{"compound": "ScMn2Ge4", "space_group": "I4/mmm", "method": "DFT-r2SCAN", "calculated band gap [eV]": 0.0}
{"compound": "TeSe2", "space_group": "P41212, tetragonal", "method": "r2SCAN+D3(BJ)", "formation energy [eV per atom]": 0.1}
{"compound": "ordered ZnTe0.25S0.25Se0.5", "space_group": "Cm, monoclinic", "system": "-2.4% axial strain in the [010] direction", "method": "DFT-r2SCAN", "longest distance from Se to its first shell of neighbours [Å]": 2.492, "mean transverse strain [%]": 0.659}
{"compound": "LiAs3O8", "space_group": "C2/m, monoclinic", "method": "DFT-PBEsol", "shear modulus (Hill average) [GPa]": 31.50, "Young's modulus (Hill average) [GPa]": 74.55, "Poisson's ratio (Hill average)": 0.183, "longitudinal speed of sound in a polycrystal [km/s]": 4.421, "transverse speed of sound in a polycrystal [km/s]": 2.753}
{"compound": "GeSe2", "space_group": "P63/mmc, hexagonal", "method": "DFT (LDA)", "density of states within about 0.2 eV of the Fermi level [states/eV per atom]": 0.510}
{"compound": "ZrPo", "space_group": "P63/mmc, hexagonal", "method": "r2SCAN+SOC", "density of states within about 0.2 eV of the Fermi level [states/eV per atom]": 0.328}
{"compound": "ordered ZnSn0.5Ge0.5P2", "space_group": "C2, monoclinic", "system": "chemically ordered, C2", "method": "DFT-HSE06", "formation energy [eV per atom]": -0.3}
{"compound": "ordered K0.5Na0.5TaO3", "space_group": "Amm2, orthorhombic", "method": "DFT (LDA)", "remark": "doubtful", "hole mass (harmonic mean over directions) [m_e]": 1.518}
{"compound": "C4H12Br4FeAs", "space_group": "F-43m, cubic", "system": "at a pressure of 3 GPa", "method": "r2SCAN+D3(BJ)", "remark": "doubtful", "mean electron effective mass [electron masses]": 5.86}
{"compound": "Zr3PtS6Se2", "space_group": "C2/m, monoclinic", "method": "r2SCAN+rVV10", "formation energy [eV per atom]": -1.4}
{"compound": "intermetallic NbNi7", "space_group": "P-6m2, hexagonal", "method": "PET-OMat-S (machine-learned potential)", "formation energy [eV per atom]": -0.1}
{"compound": "ordered CdSe0.75Te0.25", "space_group": "Cm, monoclinic", "system": "+1.2% (100) biaxial strain", "method": "DFT-r2SCAN", "longest distance from Se to its first shell of neighbours [Å]": 2.706, "strain normal to the (100) plane [%]": -1.048}